1. K3BAs2 [No. 15], (110)-oriented surface, terminated by As over K, from the bulk band edges: HSE06 IP 3.91 eV
2. AgCuCdGeSe4 [No. 82], (103)-oriented surface, terminated by Ag over Se, from the bulk band edges: HSE06 IP 5.64 eV
3. LiLa4CuO8 [Cmmm], (131) surface, ending in half a plane of O over 2 La, from the bulk band edges: HSE06 IP 6.59 eV
4. La7GdO12 [I212121], (011) surface, ending in La4O6 over LaO2, from the bulk band edges: HSE06 IP 5.07 eV
5. La2Zr2O7 [No. 12], (111)-oriented surface, terminated by O over O and La, from the bulk band edges: r²SCAN IP 5.92 eV
6. Zn2SiO4 [R-3], (11-20) surface, ending in half a plane of O over 2 O and Zn2Si, from the bulk band edges: r²SCAN IP 7.95 eV
7. HoHSe [No. 187], (11-22)-oriented surface, terminated by half a layer of HoHSe over HoHSe, from the bulk band edges: HSE06 (remark: 4f levels left out) IP 4.72 eV
8. Ba(BF4)2 [No. 12], (100)-oriented surface, terminated by F over B, from the bulk band edges: r²SCAN IP 11.28 eV
9. LuMoO4 [C2/c], (11-1) surface, ending in half a plane of O over Mo, from the bulk band edges: HSE06 IP 7.14 eV
10. C3H8Cl5N2NaO2Os [No. 2], (001)-oriented surface, terminated by H over C, H, half a layer of C, half a layer of H, half a layer of C, N, N and H, from the bulk band edges: HSE06 IP 4.94 eV
11. CuNbO3 [No. 14], (001)-oriented surface, terminated by half a layer of Cu2O2 over 2 O, Nb, Nb, 2 O and Cu2O2, from the bulk band edges: HSE06 IP 6.19 eV
12. Nd2NCl3 [Pbcn], (110) surface, ending in half a plane of Cl over Cl, from the bulk band edges: HSE06 (remark: 4f levels left out) IP 6.77 eV
13. high-temperature monoclinic BiPO4, (010)-oriented surface, terminated by O over BiPO2, from the bulk band edges: HSE06 IP 8.37 eV
14. WMo2Se2S4 [No. 156], (0001)-oriented surface, terminated by S over Mo, S and S, from the bulk band edges: HSE06 IP 5.58 eV
15. BiRuSbO6 [P-31c], (10-10) surface, ending in half a plane of Bi2O4 over RuSb, from the bulk band edges: HSE06 IP 5.96 eV
16. Bi2Ge2O7 [C2/m], (001) surface, ending in half a plane of Bi over 3 O, from the bulk band edges: r²SCAN IP 4.10 eV
17. Hg2CdZnS4 [No. 121], (001)-oriented surface, terminated by half a layer of Hg over 2 S, from the bulk band edges: r²SCAN IP 5.72 eV
18. CaP4 [No. 14], (10-2)-oriented surface, terminated by P over P and Ca, from the bulk band edges: HSE06 IP 4.52 eV
19. huntite-type SmFe3(BO3)4, (11-23)-oriented surface, terminated by half a layer of O over half a layer of Fe, B, 2 O, half a layer of O, O, half a layer of B, Fe, 2 O, 2 O, B (out of BO) and 2 Fe, from the bulk band edges: HSE06 (remark: 4f levels left out) IP 7.90 eV
20. C6H6CuN8O4 [No. 14], (10-1)-oriented surface, terminated by OH over N, from the bulk band edges: HSE06 IP 7.30 eV
21. ordered Ba0.5Ca0.5O2 [No. 2], (110)-oriented surface, terminated by O over O and BaCa, from the bulk band edges: r²SCAN IP 3.84 eV
22. BaAg2SiSe4 [No. 121], (100)-oriented surface, terminated by 2 Se over BaAg2Si, from the bulk band edges: HSE06 IP 5.11 eV
23. TlHgAsS3 [No. 64], (001)-oriented surface, terminated by Tl over AsS2, from the bulk band edges: r²SCAN+rVV10 IP 4.78 eV
24. Ba3Zr2TiO9 [No. 164], (01-11)-oriented surface, terminated by Zr2TiO6 over Ba3O3, from the bulk band edges: r²SCAN IP 6.10 eV